Computed values

Within B3LYP-D4/C-PCM with no outer waters, the CrF₄²⁻ ion in water solution (square planar, quintet) is found to have a d(Cr–F) of 1.965 angstrom.